DFT results

* sinoite (disilicon dinitride oxide), Al_Si, 1/12 substitution: r²SCAN total magnetic moment per cell 0.988 μB, maximum spin magnetic moment on a single atom 0.162 μB
* demicheleite-(I) (bismuth sulfoiodide), Cl_S, 1/8 substitution: PBE+D3(BJ) (remark: doubtful) total magnetic moment per cell 0.272 μB, maximum spin magnetic moment on a single atom 0.040 μB
* rhombohedral Zn3S2Se [R3], In_Zn (site 4 of 4), 1/12 substitution: LDA (remark: doubtful: the moment doesn't fit the electron count, so bands are partly filled on this k-mesh) total magnetic moment per cell 0.875 μB, maximum spin magnetic moment on a single atom 0.365 μB
* tetragonal HfZrSi2O8 [I-4m2], In_Si (site 2 of 2), 1/6 substitution: PBEsol (remark: doubtful: the moment doesn't fit the electron count, so bands are partly filled on this k-mesh) total magnetic moment per cell 0.556 μB, maximum spin magnetic moment on a single atom 0.055 μB
* LaFe4Sb12 [Im-3], neutral Fe vacancy, 34-atom cell: PBE (remark: doubtful) total magnetic moment per cell 0.000 μB, maximum spin magnetic moment on a single atom 0.000 μB
* tetragonal Ba3ZrHf2O9 [P4/mmm], neutral V_Hf, supercell of 30 atoms: PBEsol total magnetic moment per cell 3.937 μB, maximum spin magnetic moment on a single atom 0.482 μB
* trigonal Hf2N2S [P-3m1], vanadium substitutional on Hf, 1/12 substitution: LAK total magnetic moment per cell 1 μB, maximum spin magnetic moment on a single atom 1.061 μB
* monoclinic MgZn5O6 [Cm], neutral V_Zn (site 2 of 5), supercell of 36 atoms: PBE (remark: doubtful: the moment doesn't fit the electron count, so bands are partly filled on this k-mesh) total magnetic moment per cell 1.859 μB, maximum spin magnetic moment on a single atom 0.232 μB
* trigonal LaGaTe3 [P3m1], neutral Te_Ga, supercell of 35 atoms: PBE+D3(BJ) total magnetic moment per cell 1 μB, maximum spin magnetic moment on a single atom 0.201 μB
* monoclinic RbMg4ScAs4 [P2/m], neutral Sc_Mg (7-fold site), supercell of 30 atoms: PBE (remark: doubtful) total magnetic moment per cell 0.009 μB, maximum spin magnetic moment on a single atom 0.003 μB
* hexagonal BaAlBO3F2 [P-62c], neutral V_Ba, supercell of 48 atoms: LDA total magnetic moment per cell 2 μB, maximum spin magnetic moment on a single atom 0.100 μB
* w-BN [P63mc], C substituting for N, 4.17% C: WC (remark: doubtful) total magnetic moment per cell 0.325 μB, maximum spin magnetic moment on a single atom 0.042 μB